{"compound": "Al6 Re1", "space_group": "Cmcm", "method": "r2SCAN with spin–orbit coupling", "remark": "not checked against measurements", "G/A (ballistic) across (001) [×10¹⁵ S/m²]": 0.308, "G/A (ballistic) across (100) [×10¹⁵ S/m²]": 0.192, "G/A (ballistic) across (010) [×10¹⁵ S/m²]": 0.275, "G/A (ballistic) across (110) [×10¹⁵ S/m²]": 0.235, "G/A (ballistic) across (101) [×10¹⁵ S/m²]": 0.243, "G/A (ballistic) across (011) [×10¹⁵ S/m²]": 0.279}
{"compound": "Ga1 Mg2", "space_group": "P6̄2c", "system": "r2SCAN structure", "method": "LAK", "G/A (ballistic) across (0001) [×10¹⁵ S/m²]": 0.437, "G/A (ballistic) across (101̄0) [×10¹⁵ S/m²]": 0.326, "G/A (ballistic) across (112̄0) [×10¹⁵ S/m²]": 0.324, "G/A (ballistic) across (101̄1) [×10¹⁵ S/m²]": 0.407}
{"compound": "Ge1 Hf1 Ni1", "space_group": "Pnma", "system": "r2SCAN structure, axes b < a < c", "method": "PBEsol", "G/A (ballistic) across (111) [×10¹⁵ S/m²]": 0.0797}
{"compound": "B1 Ge3 Ta5", "space_group": "P6₃/mcm", "system": "r2SCAN structure", "method": "PBEsol", "G/A (ballistic) across (0001) [×10¹⁵ S/m²]": 0.560, "G/A (ballistic) across (101̄0) [×10¹⁵ S/m²]": 0.415, "G/A (ballistic) across (112̄0) [×10¹⁵ S/m²]": 0.419, "G/A (ballistic) across (101̄1) [×10¹⁵ S/m²]": 0.501}